First-principles data

| compound | case | method | remark | result |
|---|---|---|---|---|
| bare (110)-oriented molybdenum surface | W atom (in C10H24N3W; bonded to 3 N, and to Mo of the surface) of reacted W(NtBu)2(NMe2)2 (split into C10H24N3W (on Mo) and C2H6N (on Mo)), coverage 0.65 per nm² | r2SCAN ΔSCF on r2SCAN+rVV10 geometries | its lab check passed, but had no case like this; its calibration, in a metal, may not carry over; other products may be lower; less sure for a transition metal in a compound | W 4f7/2 binding energy (referenced to the Fermi level, calibrated to one measured line) 31.94 eV |
| bare (110)-oriented tungsten surface | surface W atom (bonded to H and 10 W, and to C of the adsorbate; level with the adsorbate-free surface's top heavy atom; one of 2 alike) beside intact adsorbed tricarbonyl(1,3-cyclohexadiene)ruthenium, coverage 0.88 per nm² | r2SCAN ΔSCF on r2SCAN+rVV10 geometries | its lab check passed, but had no case like this; partly dissociated, with a bond stretched by over 18% | W 4f7/2 binding energy (referenced to the Fermi level, calibrated to one measured line) 31.16 eV; W 4f7/2 binding energy shift relative to the substrate peak -0.23 eV; initial-state contribution to the W 4f7/2 core-level shift relative to the substrate peak -0.09 eV; W 4f7/2 core-level shift from the substrate line (final-state part only) -0.14 eV |
| amorphous SiO$_{2}$ bearing 4.1 OH groups per square nanometer | W atom (in Cl4W; bonded to 4 Cl, and to 2 O of the surface) of the adsorbed product of the step O-H* + O-WCl5* → (O)2WCl4* + HCl (earlier: WCl6 binds at O-H and loses Cl as HCl), coverage 0.69 per nm² | PBEsol ΔSCF on r2SCAN+rVV10 geometries | its lab check passed, but had no case like this; one small patch, and a learned potential made the glass; the surface is metastable, as it has a lower form; its calibration, in a metal, may not carry over; the product may have lower forms; less sure, as electrons probably drifted into a level that the hole pulls down; functionals disagree widely; less sure for a transition metal in a compound | W 4f7/2 binding energy (referenced to the vacuum level of the adsorbate-free surface, calibrated to one measured line) 41.78 eV |